First-principles data

Al2CuMo3 [Amm2, no. 38]; HSE12+SOC; calculated VBM–CBM gap: 0.00 eV
I3RbV [P6_3/mmc, no. 194]; HSE06 (remark: not the ground state); calculated VBM–CBM gap: 3.35 eV
orthorhombic-I HfO2 [Pbca]; HSE06; calculated VBM–CBM gap: 5.97 eV; vs measured: HfO2 (monoclinic, P21/c): band gap = 5.8 eV
Br4Cl2Rb2Zr [C2/m, no. 12]; HISS; calculated VBM–CBM gap: 4.55 eV
Al2Bi3Ga3Sb2 [C2, no. 5], +2.4% biaxial strain in the (001) plane, other dimensions held; r2SCAN+SOC; calculated VBM–CBM gap: 0.00 eV
PPt3Y [P4mm, no. 99], -3% biaxial strain in the (001) plane; LDA (VWN); calculated VBM–CBM gap: 0.00 eV
dicopper tin trisulfide [Imm2, no. 44], +1% biaxial strain in the (001) plane; PBEsol; calculated VBM–CBM gap: 0.00 eV
Cs2O6OsSr [Fm-3m, no. 225], on the lattice of Rb2SrOsO6; HSE06; calculated VBM–CBM gap: 2.31 eV